First-principles data

Co2AgCu in R3m by PBEsol -> lattice parameter a 2.597 Å, c 25.34 Å, D_calc 9.738 g/cc, ⟨d_NN⟩ 2.466 Å, minimum first-shell coordination distance d_min of Cu 2.520 Å, longest Cu–neighbour distance in the first coordination sphere 2.728 Å
ScIn3N4 in Pm-3m by PBE -> lattice parameter a 4.668 Å, D_calc 7.273 g/cc, ⟨d_NN⟩ 2.334 Å
Hf₄N₃ in I4/mmm, tetragonal by r2SCAN -> lattice parameter a 4.515 Å, c 9.088 Å, D_calc 13.55 g/cc, ⟨d_NN⟩ 2.225 Å, minimum first-shell coordination distance d_min of Hf 2.181 Å, longest Hf–neighbour distance in the first coordination sphere 2.272 Å
ordered HfS₀.₂₅Se₁.₇₅ in P3m1, trigonal, -1% biaxial strain in the (0001) plane by rev-vdW-DF2 -> lattice parameter a 3.695 Å, c 24.74 Å, D_calc 7.373 g/cc, ⟨d_NN⟩ 2.649 Å, minimum first-shell coordination distance d_min of S 2.550 Å, longest S–neighbour distance in the first coordination sphere 2.550 Å
Cd₂CrO₄ in I4/mmm, tetragonal by PBE -> lattice parameter a 3.674 Å, c 12.34 Å, D_calc 6.793 g/cc, ⟨d_NN⟩ 2.003 Å
Ni₂Ge in P6₃/mmc, hexagonal by r2SCAN -> lattice parameter a 3.980 Å, c 5.036 Å, D_calc 9.135 g/cc, ⟨d_NN⟩ 2.371 Å, minimum first-shell coordination distance d_min of Ni 2.298 Å, longest Ni–neighbour distance in the first coordination sphere 2.620 Å [measured: a = 3.95, c = 5.04 Å (NiAs type)]
Hf3Zr2N5 in R-3m by PBE -> lattice parameter a 3.230 Å, c 39.55 Å, D_calc 10.99 g/cc, ⟨d_NN⟩ 2.271 Å, minimum first-shell coordination distance d_min of N 2.255 Å, longest N–neighbour distance in the first coordination sphere 2.320 Å
GaAl₅P₃As₃ in P3m1, trigonal by r2SCAN -> lattice parameter a 3.931 Å, c 19.40 Å, D_calc 3.341 g/cc, ⟨d_NN⟩ 2.401 Å